Computed values

Calculations on BaGaSnSb3 in P21/m, no. 11 with GGA-PBEsol yield a smallest interatomic separation of 2.709 angstrom.